Simulation summary

formula; space group; functional; remark; result
C7H4CdN4O3; P21/c; r2SCAN+rVV10; -; "elastic stiffness C44 13.3 GPa; elastic stiffness C55 17.3 GPa; elastic stiffness C66 6.3 GPa; elastic stiffness C15 11.1 GPa; elastic stiffness C25 4.8 GPa; elastic stiffness C35 15.1 GPa"
monoclinic In2S7Sn3; No. 11; DFT (r2SCAN); -; elastic stiffness C46 -6.4 GPa
monoclinic CuO16W4Zn3; No. 3; DFT (r2SCAN); elastically unstable; "elastic stiffness C11 336 GPa; elastic stiffness C12 127 GPa; elastic stiffness C13 121 GPa; elastic stiffness C22 195 GPa; elastic stiffness C23 92.6 GPa; elastic stiffness C33 230 GPa"
Pb3Ga10GeO20; C2/m; DFT (r2SCAN); -; "elastic stiffness C11 162 GPa; elastic stiffness C12 73.3 GPa; elastic stiffness C13 75.8 GPa; elastic stiffness C22 189 GPa; elastic stiffness C23 84.1 GPa; elastic stiffness C33 187 GPa"
trigonal BaO8P2Sn; No. 147; DFT (r2SCAN); -; "elastic stiffness C11 117 GPa; elastic stiffness C12 12.7 GPa; elastic stiffness C13 34.5 GPa; elastic stiffness C33 85.5 GPa; elastic stiffness C44 40.3 GPa; elastic stiffness C14 4.9 GPa"
rhombohedral Ag4CaIn2Mg; No. 166; DFT (r2SCAN); -; "elastic stiffness C11 119 GPa; elastic stiffness C12 52.1 GPa; elastic stiffness C13 45.9 GPa; elastic stiffness C33 67.7 GPa; elastic stiffness C44 14.0 GPa; elastic stiffness C14 -16.3 GPa"
orthorhombic CuGeMn2Sn; No. 51; DFT (r2SCAN); -; "elastic stiffness C44 34.5 GPa; elastic stiffness C55 38.1 GPa; elastic stiffness C66 58.0 GPa"
triclinic CdHg2O6S; No. 2; DFT (r2SCAN); -; "elastic stiffness C45 1.4 GPa; elastic stiffness C46 -2.7 GPa; elastic stiffness C56 -2.6 GPa"
orthorhombic AgCeKS3; No. 63; r2SCAN+rVV10; -; "elastic stiffness C11 92.6 GPa; elastic stiffness C12 21.2 GPa; elastic stiffness C13 15.4 GPa; elastic stiffness C22 39.0 GPa; elastic stiffness C23 15.6 GPa; elastic stiffness C33 108 GPa"
Y5BiP6; C2/m; DFT (r2SCAN); -; "elastic stiffness C11 166 GPa; elastic stiffness C12 43.6 GPa; elastic stiffness C13 56.6 GPa; elastic stiffness C22 166 GPa; elastic stiffness C23 56.9 GPa; elastic stiffness C33 152 GPa"
triclinic C16H20AuN4NaO4S6; No. 2; r2SCAN+rVV10; -; "elastic stiffness C45 0.1 GPa; elastic stiffness C46 -2.6 GPa; elastic stiffness C56 -3.0 GPa"
monoclinic Si4Ti3Y2; No. 14; DFT (r2SCAN); -; "elastic stiffness C11 214 GPa; elastic stiffness C12 77.6 GPa; elastic stiffness C13 57.5 GPa; elastic stiffness C22 206 GPa; elastic stiffness C23 56.2 GPa; elastic stiffness C33 249 GPa"
orthorhombic Ba6H26Mg7; No. 71; DFT (r2SCAN); -; "elastic stiffness C11 86.5 GPa; elastic stiffness C12 14.7 GPa; elastic stiffness C13 30.2 GPa; elastic stiffness C22 79.1 GPa; elastic stiffness C23 27.5 GPa; elastic stiffness C33 50.5 GPa"
monoclinic AuNiSe4; No. 10; DFT (r2SCAN); -; "elastic stiffness C11 62.3 GPa; elastic stiffness C12 23.5 GPa; elastic stiffness C13 16.5 GPa; elastic stiffness C22 136 GPa; elastic stiffness C23 34.7 GPa; elastic stiffness C33 69.3 GPa"
rhombohedral Mn4S8Y; No. 166; DFT (r2SCAN); -; "elastic stiffness C11 96.0 GPa; elastic stiffness C12 41.7 GPa; elastic stiffness C13 27.9 GPa; elastic stiffness C33 73.1 GPa; elastic stiffness C44 25.4 GPa; elastic stiffness C14 -3.3 GPa"
orthorhombic S3SeSn3; No. 63; r2SCAN+rVV10; -; "elastic stiffness C11 85.1 GPa; elastic stiffness C12 13.8 GPa; elastic stiffness C13 22.0 GPa; elastic stiffness C22 94.6 GPa; elastic stiffness C23 18.1 GPa; elastic stiffness C33 121 GPa"